First-principles data

Task: estimate the r²SCAN molecular dynamics result for the recoil ejection of SiBr from the surface of Br-modified H-Si(111) (originally one H on each top Si, 2.6 Br/nm² in place of H) (whole SiBr group kicked along the outward surface normal, 3 Si–Si bonds to the surface, group's Si atom 2.25 Å below the topmost atom, 1.15 nm² cell, 0 K) (remark: not checked against measurements).
Answer: outward kinetic energy left to the SiBr once it has escaped (estimated after a recoil of 19.78 eV) 9.77 eV and outward kinetic energy left to the SiBr once it has escaped (estimated after a recoil of 22.07 eV) 12.85 eV